Calculated properties

Compound, Space group, Case, Functional, Remark, Result
"Pd/Cu(111) (single adatom, B step, triangular microfacet)", -, -, transition-state theory on r2SCAN+rVV10, "this method missed its lab check on barriers; the prefactor is assumed, and may be tenfold off; only a scale, as the barrier is under 3 kT", single-path rate of adatom descent at the step via atomic exchange at 250 °C 2e+11 s⁻¹; single-path rate of adatom descent at the step via atomic exchange at 400 °C 3.3e+11 s⁻¹
prereaction complex for gas-phase formation of Ga(CH3O)2F and HF from Ga(CH3O)F2 and CH3OH by protonolysis, -, multiplicity: singlet, ωB97X-D3(BJ), -, d(H–F) for the bond formed by the reaction 3.40 Å; H-F Mayer bond order (bond formed by the reaction) 0.00
gaseous CFClBr, -, name: bromochlorofluoromethyl radical, binary-encounter-Bethe (BEB) theory on G0W0 levels//ωB97X-D3(BJ), this method missed its lab check, maximum total electron-impact ionization cross section 9.99 Å²
tetragonal O4SiZr, I41/amd, "vacant O site paired with a La substitutional on Zr (Va_O–La_Zr), charge -2, spin 1/2, about Cs symmetry, nucleus: Si with 3 O at 1.69 to 1.72 Å, 3.03 Å from the atom with the most spin", r2SCAN on HSE06 geometries, -, spin-up minus spin-down electron count in the atom's Voronoi cell 0.098 electrons